pristine AlN(10-10), C atom (in C9H17HfN2; bonded to 3 H and N; 2.5 Å above the adsorbate-free surface's top heavy atom; one of 2 alike) of reacted HfCp(NMe2)3 (split into C9H17HfN2 (on Al and N) and C2H6N (on Al)), adsorbate coverage of 0.59 per nm² by HSE06 ΔSCF on r²SCAN+rVV10 geometries (remark: not checked against measurements; other products may be lower) → C 1s CLS (reference: C bonded to 3 H and 1 N in CpHf(NMe2)3 gas) -0.08 eV
gallium nitride, Cd_{Ga}–Ca_{Ga} pair, total magnetization (μB): 1 for q = +1, 0 for q = 0 by DFT (r2SCAN) (remark: the spin is unsure; may be a broken-symmetry spin state; one charge would lose its carrier to a band; depends on the cell's size; this method missed its lab check) → trap level E_t − E_v (+/0) -0.15 eV, trap depth E_c − E_t (+/0) 2.52 eV
titanium disilicide [No. 70], Mg hopping between interstitial positions, lattice constants ordered as a < b < c by DFT (r2SCAN) (remark: not checked against measurements) → energy barrier for migration parallel to [101] 0.67 eV, migration barrier in all three dimensions 1.09 eV, energy of the true interstitial relative to the lowest-energy configuration, in which it occupies a host site 0.52 eV
SiH4* → SiH3* + H* on Rh(111) with 2.5 Me-amd per nm², 1.57 nm² cell, Me-amd: N,N'-dimethylacetamidinate by optB88-vdW//rev-vdW-DF2 (remark: the same calculation in rev-vdW-DF2 missed its lab check on clean surfaces' barriers; the path may rise further; only an estimate, as no saddle converged) → TS energy vs. gas-phase reactant -0.15 eV
platinum [No. 225], step along [011] on the (100) surface, non-reconstructed (7 -1 1) vicinal slab, 1 ML step height, 9.7 Å terrace width by LDA on rescaled PBEsol geometries (remark: the same calculation in r2SCAN+rVV10 missed its lab check; not converged with the slab's thickness or the k-mesh) → ledge formation energy per edge repeat unit 48 meV, step formation energy β per unit length 17.5 meV/Å
alpha-quartz silica, S_{O}–Ge_{Si} pair, minimum-energy configuration at every charge state by DD-r²SCAN (remark: the supercell may bias an open shell's anisotropy; not checked against measurements) → lowest principal value of the force dipole tensor at defect charge q = +1, Fermi level at the top of the valence band (positive when it dilates the crystal) -0.1 eV, intermediate principal value of the elastic dipole tensor (positive = expansive) for charge state +1, Fermi level at the VBM 2.3 eV, elastic dipole tensor, max. principal value (q = +1, E_F at VBM, > 0 for expansion) 7.9 eV
amorphous In-Ga-O with In:Ga = 1:2, 12 non-hydroxyl O atoms (those within 4 Å of the defect) at interstitial H (charge -1; as a hydroxyl; nearest metals In at 2.5 Å, In at 2.5 Å, Ga at 2.5 Å, Ga at 2.6 Å and In at 2.6 Å) by DFT (r2SCAN) (remark: not checked against measurements; a learned potential made the glass; metals trap two of the electrons, and in HSE06 such forms are almost never as stable as charge +1; without the cell's charged background, about 0.2 eV higher per unit of positive charge) → mean initial-state chemical shift in O 1s binding energy with respect to the same sites in the defect-free host -0.13 eV
silicon nitride Si-N scission by HF2⁻ with NH4⁺ (aqueous, cluster model SiF3-NHSiH3), 3 more waters included explicitly, 1 mol dm⁻³ etchant with its components already associated, proceeds associatively by ωB97M-V/C-PCM//B3LYP-D4 (remark: this method missed its lab check) → ΔG(separated reactants → adduct IM3) at 25 °C -49.9 kJ/mol, ΔG(isolated reactants → TS4 with 2 H transfers) at 25 °C -34.3 kJ/mol
the reaction N2* → 2 N* on Ir(111) precovered with 7.8 NH per nm², 1.03 nm² cell by optB88-vdW//rev-vdW-DF2 (remark: the same calculation in rev-vdW-DF2 missed its lab check on clean surfaces' barriers; the layer rearranges into a higher form than its reference, and a lower one may exist; the layer has a lower arrangement that the search missed) → activation energy from the adsorbed reactant 3.63 eV
niobium nitride [No. 187], Ag diffusing by the vacancy mechanism, replacing niobium, with a niobium-site vacancy as its partner by optB86b-vdW on r²SCAN geometries (remark: the same calculation in r2SCAN missed its lab check) → extrinsic diffusion activation energy (fixed vacancy concentration) 2.12 eV
indium phosphide, C_{P}–C_{P} pair, minimum-energy configuration at every charge state by DD-r²SCAN (remark: the pair may not be bound) → trap level E_t − E_v (2+/2-) 0.76 eV, d(E_T − E_V)/dp, +2/-2 level -59 meV/GPa, pressure derivative of the (+2/-2) level depth below the conduction-band minimum 147 meV/GPa
h-BN [P63/mmc], N on B's site next to interstitial H, at the measured lattice, charge -2, spin 1/2, about C1 symmetry, nucleus: N with 1 N at 1.35 Å and 2 B at 1.44 to 1.51 Å, 1.35 Å from the atom with the most spin by PBEsol on HSE06 geometries → isotropic part of the nitrogen-14 hyperfine tensor 38.5 MHz, nitrogen-14 anisotropic hyperfine parameter (A∥ − a)/2 20.0 MHz, ¹⁴N NQCC 3.38 MHz, spin-up minus spin-down electron count in the atom's Voronoi cell 0.345 electrons
α-AlF3(01-12) at its sixfold site, reaction Al* + F* + Sn(acac)2(g) → Al(acac)* + SnF(acac)(g) at a top Al atom (originally bonded to 6 F), 1.92 nm² cell by r²SCAN+rVV10 (remark: not checked against measurements) → reaction energy of the ligand uptake step -1.48 eV
Ga on Hf's site near the interface of amorphous HfO2 on amorphous InGaZnO4, 1.7 Å into the amorphous HfO2 from interface 2, at a site bonded to 6 O by hybrid DFT (HSE06) (remark: one site in one model) → integrated spin density in charge state +1 0.00 Bohr magnetons, shortest bond length of the Ga atom, to O, charge state +1 1.880 Å, q_IAO(Ga), charge state +1 1.02 e
sapphire (alumina), La_{Al}–C_{Al} pair, charge -2, C1 symmetry, local vibrational mode: the highest of 2 by DFT (r2SCAN) (remark: its lab check passed, but had no case like this) → Δω_harm (¹²C→¹³C at defect C) -21.3 cm-1, harmonic isotopic shift on replacing ¹⁶O with ¹⁸O at a site 1.41 Å from the defect's C -18.6 cm-1
transition state of the gas-phase ligand exchange Sc(Me-amd)Cp2 + SiH2Cl2 → ScCp2Cl + SiH2ClN(C(CH3)(NCH3))(CH3), singlet path, step 1 of 2; Me-amd: N,N'-dimethylacetamidinate by ωB97X-D3(BJ) → imaginary frequency ν‡ (absolute value) 51 cm-1, scandium–silicon interatomic distance for the additional bond joining the reactants 3.04 Å, Mayer bond order of the extra scandium–silicon bond connecting the two reactant fragments 0.19, scandium–hydrogen interatomic distance for the additional bond joining the reactants 1.93 Å, Mayer bond order of the extra scandium–hydrogen bond connecting the two reactant fragments 0.28, Hirshfeld charge of the first reactant fragment 0.26 e
thermal ALD of Ni on Ni(111) from NiCl2, then H2, doses: 10 Pa for 2 s then 100 Pa for 10 s, with 5 s purges by a mean-field microkinetic model on rev-vdW-DF2 (worse than guessing on published processes) (remark: this model missed its lab check; growth may be false or begin too cold, as the functionals may put it too far downhill; the precursor would condense; the film may be impure; near this end, growth may be false, as a reactant would probably just condense) → ALD window lower temperature limit, 50–400 °C scan 150 °C
molybdenum mononitride [No. 62], point defect K_{Mo} by optB86b-vdW on r²SCAN geometries (remark: not checked against measurements; the perfect host can distort, which makes this less sure) → solution energy of K relative to bulk K and bulk Mo 4.02 eV
silicon, C_{i}–Sn_{Si} pair, charge -1, Cs symmetry, further mode above the host's phonon bands: the only one calculated, largest on a Si with 1 C and 3 Si as neighbours by DFT (r2SCAN) (remark: the defect has a further local mode, which wasn't calculated) → harmonic frequency ω 629 cm-1
rutile GeO2 [P42/mnm], Cu on Ge's site, charge 0, spin 3/2, about Cs symmetry, nucleus: Ge with 6 O at 1.82 to 1.97 Å, 2.95 Å from the atom with the most spin by hybrid DFT (HSE06) → ⁷³Ge quadrupolar coupling constant 24.8 MHz, asymmetry of the EFG tensor 0.13, spin-up minus spin-down electron count in the atom's Voronoi cell -0.009 electrons, spin-up minus spin-down s occupation in the atom's PAW sphere -0.004 electrons, p-orbital spin population in the atom's PAW sphere -0.007 electrons, d-orbital spin population in the atom's PAW sphere -0.001 electrons
ordered GeSe0.75S0.25 [No. 2], point defect Br_{S}, chemically ordered alloy, elemental reservoirs (Δμ_i = 0 for all species) by rev-vdW-DF2 with HSE06 band edges (remark: not checked against measurements) → defect formation enthalpy with the Fermi energy at midgap 0.43 eV, favoured charge state with the Fermi energy at the middle of the band gap 1 e
amorphous In-Zn-O with In:Zn = 2:1, O atom (bonded to 2 In and 2 Zn; 2.60 Å from the defect) at an O vacancy with one H 2.7 Å away (charge -1; as H on metal; the missing O was bonded to 3 In and 1 Zn; the metals nearest to the vacant site are In at 1.5 Å, In at 2.1 Å, Zn at 2.2 Å, In at 2.4 Å and In at 3.7 Å) by DFT (r2SCAN) (remark: not checked against measurements; a learned potential made the glass; it may ionize in a larger cell; metals trap two of the electrons, and in HSE06 such forms are almost never as stable as charge +1; without the cell's charged background, about 0.2 eV higher per unit of positive charge; with the core hole its sign may differ) → initial-state ΔBE(O 1s) vs. the O mean in the defect-free film 0.24 eV, defect-induced initial-state shift in the O 1s binding energy of the same atom -0.22 eV
tungsten carbide [No. 187], point defect Zr_{W} by optB86b-vdW on r²SCAN geometries (remark: not checked against measurements; may not be converged with the cell's size) → solution energy of Zr relative to bulk Zr and bulk W 0.94 eV
amorphous In-Ga-O with In:Ga = 1:5, Ga atom (bonded to 4 O; 3.88 Å from the defect) at an O vacancy (charge +2; the missing O was bonded to 3 Ga; nearest metals Ga at 1.8 Å, Ga at 2.3 Å, Ga at 2.4 Å, Ga at 2.5 Å and In at 3.5 Å) by DFT (r2SCAN) (remark: such values missed their lab check; a learned potential made the glass) → C_Q(⁷¹Ga) 29.5 MHz, asymmetry η_Q of the quadrupole coupling tensor 0.59